First-principles data

[transition-state theory on rev-vdW-DF2//r2SCAN+rVV10] bare a-HfO2 slab, etch step CHF3(g) → CF2 (near the surface, with no covalent bond to it) + F (on 1 Hf) + H (on 1 O) (CHF3 breaking its C-F bond), 1.19 nm² surface cell (remark: not checked against measurements; one patch of a glass that a learned potential made): log10 of the rate of crossing the barrier in s⁻¹ (from the gas at 1 Torr, per free site, 250 °C) = 4.5, log10 of the rate of crossing the barrier in s⁻¹ (from the gas at 1 Torr, per free site, 600 °C) = 3.7, log10 of the rate constant of crossing the barrier in s⁻¹ (from the adsorbed state, 25 °C) = 6.5, log10 of the rate constant of crossing the barrier in s⁻¹ (from the adsorbed state, 250 °C) = 9.2, log10 of the rate constant of crossing the barrier in s⁻¹ (from the adsorbed state, 600 °C) = 10.7